DFT results

Cmc21 SrBi2Ta2O9(110) on R3m MoS2(0001) by r2SCAN+rVV10 with HSE06 band edges -> valence band step from MoS$_{2}$ to SrBi$_{2}$Ta$_{2}$O$_{9}$ -1.44 eV, conduction band step from MoS$_{2}$ to SrBi$_{2}$Ta$_{2}$O$_{9}$ 0.88 eV
Nb$_{3}$Au$_{2}$/CdZnTe$_{2}$ (110) interface by r2SCAN -> interfacial energy 1.01 J/m²
P63/mcm Zr5Ge3(10-11) on Fddd TiGe2(111) by r2SCAN+rVV10 -> interfacial work of separation 3.15 J/m², shortest interatomic distance across the interface 2.62 Å, Φ(Zr$_{5}$Ge$_{3}$) − Φ(TiGe$_{2}$) -1.05 eV
junction between SrTiO$_{3}$ and K$_{0.5}$Ag$_{0.5}$NbO$_{3}$, pseudomorphic on SrTiO$_{3}$(001) by a dielectric-dependent hybrid+SOC (remark: this method failed a lab check: barrier for electrons) -> conduction band step from SrTiO$_{3}$ to K$_{0.5}$Ag$_{0.5}$NbO$_{3}$ -0.602 eV
L12 PaIr$_{3}$ (110)/cubic FeCo (110) interface by r2SCAN+rVV10 -> interfacial work of separation 5.23 J/m², shortest interatomic distance across the interface 2.48 Å, Φ(PaIr$_{3}$) − Φ(FeCo) -0.49 eV
hexagonal Cr$_{2}$AlC (0001)/trigonal CaMg$_{2}$Sb$_{2}$ (0001) interface by r2SCAN+rVV10 -> shortest interatomic distance across the interface 2.62 Å, interfacial dipole shift 1.89 eV
orthorhombic CoB (001)/rhombohedral Al$_{2}$O$_{3}$ (01$\bar{1}$2) interface by r2SCAN+rVV10 (remark: this method failed a lab check: work of separation) -> interfacial work of separation 1.58 J/m²
junction between LaAl$_{0.25}$Y$_{0.75}$O$_{3}$ and BaZrO$_{3}$, pseudomorphic on BaZrO$_{3}$(001) by a dielectric-dependent hybrid+SOC -> valence band step from BaZrO$_{3}$ to LaAl$_{0.25}$Y$_{0.75}$O$_{3}$ 0.238 eV, calculated band gap E$_{g}$ of LaAl$_{0.25}$Y$_{0.75}$O$_{3}$ 6.436 eV, calculated band gap E$_{g}$ of BaZrO$_{3}$ 5.163 eV
Ru (0001)–ML BiOBr interface by r2SCAN+rVV10 with HSE06 band edges (remark: this method failed a lab check: a barrier's change between two contacts, against spectra) -> hole Schottky barrier 3.605 eV
tetragonal TmOI (001) on an orthorhombic ScAlN$_{2}$ (010) [wurtzite (10-10)] substrate by r2SCAN+rVV10 with HSE06 band edges (remark: 4f levels left out) -> valence band step from ScAlN$_{2}$ to TmOI -2.09 eV, conduction band step from ScAlN$_{2}$ to TmOI -2.29 eV
WIr3 on Ge(001) by r2SCAN with HSE06 band edges (remark: this method failed its lab check) -> electron Schottky barrier 0.66 eV, hole Schottky barrier -0.01 eV
2D heterostructure SnS$_{2}$/HfNBr by r2SCAN+rVV10 -> binding energy per unit area 13.15 meV/Å², separation between the two sheets 3.461 Å, dipole-induced potential step at the interface 0.047 eV
cubic AlAs (110)/tetragonal GeO$_{2}$ (110) interface by r2SCAN+rVV10 -> interfacial work of separation 0.85 J/m², shortest interatomic distance across the interface 1.82 Å, interfacial dipole shift -1.55 eV
hexagonal TaSi$_{2}$ (10$\bar{1}$1)/orthorhombic Ni$_{2}$Si (001) interface by r2SCAN+rVV10 -> interfacial work of separation 3.48 J/m², shortest interatomic distance across the interface 2.17 Å, Φ(TaSi$_{2}$) − Φ(Ni$_{2}$Si) -0.14 eV
Fm-3m ErAs(100) on F-43m ZnTe(100) by r2SCAN+rVV10 (remark: this method failed a lab check: work of separation) -> interfacial work of separation 0.64 J/m²
chalcopyrite MgGeP$_{2}$ (110) on a rhombohedral RbSmS$_{2}$ (10$\bar{1}$1) substrate by r2SCAN+rVV10 with HSE06 band edges (remark: 4f levels left out) -> valence band step from RbSmS$_{2}$ to MgGeP$_{2}$ 1.03 eV, conduction band step from RbSmS$_{2}$ to MgGeP$_{2}$ 0.03 eV
MgLa/SiGe (001) interface by r2SCAN with HSE06 band edges (remark: this method failed its lab check) -> electron Schottky barrier 0.20 eV, hole Schottky barrier 0.83 eV
cubic BAs (111)B on a hexagonal MoTe$_{2}$ (0001) substrate by r2SCAN+rVV10 with HSE06 band edges -> valence band step from MoTe$_{2}$ to BAs 0.06 eV, conduction band step from MoTe$_{2}$ to BAs 0.61 eV
junction between β-Ga$_{2}$O$_{3}$ and β-Al$_{0.75}$In$_{0.25}$GaO$_{3}$, pseudomorphic on β-Al$_{0.75}$In$_{0.25}$GaO$_{3}$(010) by a dielectric-dependent hybrid+SOC (remark: this method failed a lab check: barrier for holes) -> valence band step from β-Al$_{0.75}$In$_{0.25}$GaO$_{3}$ to β-Ga$_{2}$O$_{3}$ -0.020 eV
NiAl (110) on NbSi$_{2}$ (11$\bar{2}$1) by r2SCAN+rVV10 -> interfacial work of separation 3.06 J/m², W$_{adh}$ (upper limit 2 × metal surface energy) 3.06 J/m², θ$_{c}$ 58 deg, separation between the metal and substrate slabs 1.81 Å
junction between LaScO$_{3}$ and Sr$_{0.5}$Pb$_{0.5}$ZrO$_{3}$, pseudomorphic on Sr$_{0.5}$Pb$_{0.5}$ZrO$_{3}$(001) by a dielectric-dependent hybrid+SOC -> valence band step from Sr$_{0.5}$Pb$_{0.5}$ZrO$_{3}$ to LaScO$_{3}$ -0.704 eV, calculated band gap E$_{g}$ of LaScO$_{3}$ 6.066 eV, calculated band gap E$_{g}$ of Sr$_{0.5}$Pb$_{0.5}$ZrO$_{3}$ 4.310 eV
hexagonal NiAs (10$\bar{1}$0)/cubic GaAs (110) interface by r2SCAN+rVV10 with HSE06 band edges (remark: this method failed a lab check: a barrier's change between two metals on one substrate) -> electron Schottky barrier 0.79 eV, hole Schottky barrier 0.52 eV; vs observed: NiAs on GaAs: Schottky barrier for electrons 0.73 eV (film, (001) face, 1e+17 carriers per cm³, 298 K, effective barrier height, ideality factor 1.1, n-type Si-doped, MBE-grown NiAs, I-V)
P-4m2 AlInP2(001) [zincblende (100)] on F-43m ZnSe(100), fit 2 by HSE06 (remark: not checked against measurements) -> valence band step from ZnSe to AlInP$_{2}$ -0.05 eV, conduction band step from ZnSe to AlInP$_{2}$ -0.21 eV
hexagonal AgCoO$_{2}$ (10$\bar{1}$0)/2H delafossite AgAlO$_{2}$ (10$\bar{1}$0) interface by r2SCAN+rVV10 -> interfacial work of separation 2.85 J/m², shortest interatomic distance across the interface 1.90 Å, interfacial dipole shift 0.05 eV